Calculated properties

Q: What does SCAN give for a silicon-for-phosphorus substitution (SiP) (next to 3 Al and 1 In) in Al2InP2Sb (P3m1) (with 12.5% silicon)?
A: The electronic DOS in a window of about ±0.4 eV centered on the Fermi energy is 0.085 states/eV per atom.

Q: What does HSE06 give for Y substituting for Sc in Sc2HfN2 (R-3m) (1 in 14)?
A: The electronic DOS in a window of about ±0.4 eV centered on the Fermi energy is 0.418 states/eV per atom.

Q: What does PBEsol give for WV4Ti (F-43m)?
A: The electronic DOS in a window of about ±0.4 eV centered on the Fermi energy is 1.339 states/eV per atom.

Q: What does r2SCAN give for a manganese-for-magnesium substitution (MnMg) in Zn4Cu2Mg (I4/mmm) (1/4 substitution)?
A: The electronic DOS in a window of about ±0.4 eV centered on the Fermi energy is 0.278 states/eV per atom, the spin polarization ratio near the Fermi energy is -2.42 %, the net μ_spin per cell is 3.656 Bohr magnetons and the largest local magnetic moment (spin contribution) is 4.044 Bohr magnetons.

Task: estimate the r2SCAN result for Y8GeTe3Se3 (R-3m).
Answer: electronic DOS in a window of about ±0.4 eV centered on the Fermi energy 0.429 states/eV per atom

Q: What does rev-vdW-DF2 give for MnN (Fm-3m) (remark: not the ground state)?
A: The electronic DOS in a window of about ±0.4 eV centered on the Fermi energy is 0.637 states/eV per atom, the spin polarization ratio near the Fermi energy is -29.21 % and the largest local magnetic moment (spin contribution) is 2.419 Bohr magnetons.
Measurements on MnN (θ, tetragonally distorted rocksalt, I4/mmm) find an ordered moment of 3.3 μB (for Mn, 298 K, neutron powder diffraction).

Task: estimate the r²SCAN+SOC result for MoTiNb2C4 (I-4m2).
Answer: electronic DOS in a window of about ±0.4 eV centered on the Fermi energy 0.410 states/eV per atom

Task: estimate the rev-vdW-DF2 result for L12 Pt3Sn (Pm-3m).
Answer: electronic DOS in a window of about ±0.4 eV centered on the Fermi energy 0.350 states/eV per atom

Q: What does PBEsol give for a neutral cobalt antisite on the palladium site (CoPd) in antiperovskite PdCo3N (35-atom simulation cell)?
A: The electronic DOS in a window of about ±0.4 eV centered on the Fermi energy is 1.086 states/eV per atom, the spin polarization ratio near the Fermi energy is -59.70 %, the net μ_spin per cell is 35.88 Bohr magnetons and the largest local magnetic moment (spin contribution) is 1.999 Bohr magnetons.

Task: estimate the r²SCAN+rVV10 result for a ruthenium-for-rhodium substitution (RuRh) in C15 Rh2Lu (1/16 substitution).
Answer: electronic DOS in a window of about ±0.4 eV centered on the Fermi energy 0.695 states/eV per atom

Task: estimate the rMS-RPBEl result for a gallium-for-chromium substitution (GaCr) in AlB2-type CrB2 (1/8 substitution).
Answer: electronic DOS in a window of about ±0.4 eV centered on the Fermi energy 0.361 states/eV per atom, spin polarization ratio near the Fermi energy 42.13 %, net μ_spin per cell 13.07 Bohr magnetons and largest local magnetic moment (spin contribution) 2.048 Bohr magnetons

Task: estimate the TM result for In2NiY6 (P-62m).
Answer: electronic DOS in a window of about ±0.4 eV centered on the Fermi energy 1.336 states/eV per atom